First-principles data

Task: estimate the r²SCAN result for the (100) surface plane of CaAu2GaAl (#119) (4.1 Å slab).
Answer: mean distance to the nearest neighbour 2.628 Å, distance between the film's outermost nuclei 2.354 Å and shortest distance between two atoms 2.509 Å

Q: What does r²SCAN+D3(BJ) give for TaSe2 (#187)?
A: The lattice constant a is 3.447 Å and the lattice constant c is 25.65 Å.
In experiments on it, a = 3.43 Å (4Ha).

Q: What does r²SCAN give for Pt_Pd (site 2 of 2) in HfFePd6 (#194) (substituted fraction x = 1/24)?
A: The lattice constant a is 5.578 Å, the lattice constant c is 9.011 Å, the mean distance from the doped site to its 12 nearest neighbours is 2.777 Å and the change in volume per atom is 0.084 %.

Task: estimate the LDA result for the (0001) surface plane of ordered Sn0.5Ge0.5 (#194) (14.1-Å-thick slab passivated with hydrogen).
Answer: electron affinity 4.22 eV